Simulation summary

## Ba₃Mo₂O₈ (C2, #5)
r²SCAN+U results
elastic stiffness C46: -11.7 GPa

## MoMn₂P₁₂ (C2/c, #15)
r2SCAN results
elastic stiffness C46: 13.9 GPa